Zr$_3$Mn$_3$Ge$_2$Si, (10$\bar{1}$0) surface slab, thickness: approx. 11 Å, indexing: ordered cell, substitution: Pb for outermost Ge by DFT-r2SCAN → density of states within about 0.2 eV of the Fermi level 0.585 states/eV per atom, spin polarisation near the Fermi level -10.98 %, largest spin moment on one atom 3.208 μB
ScCoCuSn in F$\bar{4}$3m, neutral missing Sc atom, 32 atoms per supercell by DFT-r2SCAN → density of states within about 0.4 eV of the Fermi level 0.746 states/eV per atom
YbCuAl$_2$ in C2/m, Yb-site Sc (20-fold site), 1 of 9 replaced by N12 → density of states within about 0.4 eV of the Fermi level 0.428 states/eV per atom
SiSSe in P2$_1$/c, 2D sheet, thickness 1 layer by LAK → electron affinity 2.97 eV